1. C13H10P4O5 (space group C2, #5): r2SCAN+D3(BJ) first-shell ⟨d⟩ at the P site 1.444 angstrom
2. Hf2P4Pd4Ti (space group Pm, #6): r²SCAN first-shell ⟨d⟩ at the P site 2.576 angstrom
3. Ni3P4PdZr3 (space group Pm, #6): r²SCAN first-shell ⟨d⟩ at the P site 2.527 angstrom
4. Sn3Si3P8 (space group Pm): r²SCAN first-shell ⟨d⟩ at the P site 2.318 angstrom
5. C18H10Cl2P2 (space group P21/c, #14): HSE06+D3 first-shell ⟨d⟩ at the P site 1.419 angstrom
6. Al2As2In3P3 (space group Cm, #8): r²SCAN (remark: doubtful: the result may have an error that comes from the set-up or the analysis) first-shell ⟨d⟩ at the P site 2.445 angstrom
7. C5H5ClIP (space group P21/m, #11): r2SCAN+D3(BJ) first-shell ⟨d⟩ at the P site 1.724 angstrom
8. C10H5ClF2P2OS (space group P-1, #2): rVV10 (remark: doubtful: the result may have an error that comes from the set-up or the analysis) first-shell ⟨d⟩ at the P site 1.644 angstrom